Computed values

Compound & Space group & Theory & Calculated band gap [eV] \\
\hline
HfZr2O6 & Immm & GGA-PBE & 3.55 \\